Simulation summary

According to ωB97X-D3(BJ), gaseous WO2(NH2)2⁺ (doublet, cation of: diamidodioxotungsten) has an O–W–O angle of 113 °.

According to LAK on r2SCAN geometries, an O atom (neighbours Zn at 1.89 Å (which has 4 O), Zn at 1.98 Å (4 O), Ga at 2.01 Å (4 O), Zn at 2.12 Å (4 O); 2.99 Å from the defect) at an O vacancy (charge +1; the missing O was bonded to 1 Ga and 3 Zn; nearest metals Ga at 2.0 Å, Zn at 2.1 Å, Zn at 2.3 Å, Zn at 2.4 Å and Zn at 3.5 Å) in a-GaZnO (Ga:Zn = 1:2) (remark: not checked against measurements; a learned potential made the glass; this form is never the stable one in HSE06) has an A_iso(¹⁷O) of -63.4 MHz, a ¹⁷O HFC tensor principal value of least magnitude of -55.9 MHz, a ¹⁷O hyperfine principal value (intermediate in magnitude) of -56.4 MHz and a largest-magnitude principal component of the oxygen-17 hyperfine interaction of -77.8 MHz.